Within HSE06 on r2SCAN geometries, an O atom (bonded to 2 In and 2 Zn; 3.94 Å from the defect) at interstitial H (charge +1; as a hydroxyl; nearest metals Zn at 2.3 Å, In at 2.6 Å, Ga at 2.6 Å, Zn at 2.7 Å and In at 3.0 Å) in amorphous phase of InGaZnO4 (270 K/ps quench) (remark: such values missed their lab check; a learned potential made the glass) is found to have a C_Q(¹⁷O) of -1.64 MHz.